Compound; Space group; System; Method; Remark; Result
Ru₂Rh₃CoAl₆; I4/mmm, #139; -; LDA; doubtful; density of states within about 0.4 eV of the Fermi level 0.308 states/eV per atom
NbRhNi; Amm2; (010) surface, 3.6 Å film; mBEEF; -; calculated band gap 0.0 eV
InSbSe₃; -; neutral Sb-on-In antisite in a sheet, 35-atom host supercell; r²SCAN; doubtful; electron affinity 4.4 eV
Y₆CSe₅; C2/m, #12; neutral Se self-interstitial, 36 atoms per supercell, pure elements as reference; HSE; doubtful: it includes the strain energy of another functional's geometry; formation energy 1.0 eV
Y₃MnAl₃Si₂; P-62m, #189; -; r²SCAN; "not the ground state; doubtful"; formation energy -0.7 eV per atom
BiAs₃Se₆; P2₁/m, #11; (100) surface, 21.9 Å slab; r²SCAN; -; electron affinity 4.8 eV
scrutinyite (PbO₂); -; Bi substituting for Pb, sublattice concentration 1/8; r²SCAN+rVV10; -; substitution energy -0.5 eV
Cs₂HgF₆; Fm-3m, #225; (110) surface, 6.4 Å slab; GGA-PBEsol; doubtful: the cells may be in different spin or electronic states, so their differences needn't come from the stated change; density of states within about 0.2 eV of the Fermi level 1.120 states/eV per atom
RhGa₄Al; I4/mcm, #140; Si substituting for Al, sublattice concentration 1/4; r²SCAN; doubtful: the k-mesh, or the interpolation on it, may be too coarse; "lattice constant a 6.434 Å; lattice constant c 9.506 Å; mean distance from the doped site to its 2 nearest neighbours 2.318 Å"
Ru₃B; Cmcm, #63; (110) surface, 13.3 Å slab; GGA-PBEsol; -; calculated band gap 0.0 eV
RuCuAl₃; I4mm, #107; (110) surface, 4.4 Å slab; GGA-PBEsol; -; surface energy 1.5 J/m²
Al₄PAsSb₂; I-4, #82; neutral Sb vacancy (site 2 of 2), 40-atom host supercell; SOGGA11-X; -; "calculated widest gap near the Fermi level 1.520 eV; calculated gap between filled and empty levels 0.000 eV; net spin moment of the cell 1 μB; largest spin moment on one atom 0.046 μB"